DFT results

Within r2SCAN, tetragonal HfTaMo₂ [P4/mmm] is found to have a reflectance (450 nm) of 44 %, a reflectance (550 nm) of 45 %, a reflectance (633 nm) of 56 % and a reflectance (650 nm) of 60 %.

Within r2SCAN, TiW5 [Cmmm] is found to have a reflectance (450 nm) of 52 %, a reflectance (550 nm) of 54 %, a reflectance (633 nm) of 57 % and a reflectance (650 nm) of 58 %.

rhombohedral La₄Mg [R3̄m] was studied in r2SCAN, where its reflectance (450 nm) equals 70 %, its reflectance (550 nm) equals 71 %, its reflectance (633 nm) equals 72 % and its reflectance (650 nm) equals 72 %.

cubic Ba₄Zn [Pm3̄m] was studied in r2SCAN, where its reflectance (450 nm) equals 47 %, its reflectance (550 nm) equals 58 %, its reflectance (633 nm) equals 54 % and its reflectance (650 nm) equals 55 %.

monoclinic Y₃GeOS [P2₁/m] was studied in r2SCAN, where its reflectance (450 nm) equals 33 %, its reflectance (550 nm) equals 34 %, its reflectance (633 nm) equals 35 % and its reflectance (650 nm) equals 34 %.

Within r2SCAN, cubic TaNiIrZn [F4̄3m] is found to have a reflectance (450 nm) of 50 %, a reflectance (550 nm) of 48 %, a reflectance (633 nm) of 50 % and a reflectance (650 nm) of 50 %.

Within r2SCAN, tetragonal Hf₂ZrAuN [P4/mmm] is found to have a reflectance (450 nm) of 54 %, a reflectance (550 nm) of 53 %, a reflectance (633 nm) of 49 % and a reflectance (650 nm) of 49 %.

Within r2SCAN, tetragonal HfZnGe [P4/nmm] is found to have a reflectance (450 nm) of 56 %, a reflectance (550 nm) of 50 %, a reflectance (633 nm) of 48 % and a reflectance (650 nm) of 48 %.